{"formula": "Hf4TiSe8Te2", "sg": "P3m1", "xc": "r2SCAN+rVV10", "N(E) within ~0.4 eV of E_F [states/eV per atom]": 0.223}
{"formula": "CoIn2", "sg": "Fddd", "case": "at 5 GPa", "xc": "r2SCAN+rVV10", "N(E) within ~0.4 eV of E_F [states/eV per atom]": 0.828}
{"formula": "Mn2Pd3", "sg": "I4/mmm", "case": "parallel magnetic moments", "xc": "DFT (PBEsol)", "N(E) within ~0.4 eV of E_F [states/eV per atom]": 0.580, "DOS spin polarization near E_F [%]": -8.73, "largest local spin magnetic moment μ_spin [μB]": 3.836, "lab value": "Mn2Pd3 (phase not stated): ordered moment 4.3 μB (for Mn, neutron diffraction)"}
{"formula": "copper cadmium tin selenide", "sg": "Aem2", "xc": "DFT-LDA", "N(E) within ~0.4 eV of E_F [states/eV per atom]": 0.320}